Simulation summary

Interstitial Ni at the 90° Shockley partial in Si (space group Fd-3m) (Burgers vector 1/6⟨112⟩, line along ⟨110⟩, glide plane (111), core structure: glide set, with the double-period reconstruction, one defect per 15.4 Å of line) was studied in r2SCAN (remark: this method missed its lab check), where its dislocation binding energy for a Fermi level 0.07 eV above the valence band maximum, positive if attractive equals 0.63 eV and its dislocation binding energy for a Fermi level 0.59 eV above the valence band maximum, positive if attractive equals 0.63 eV.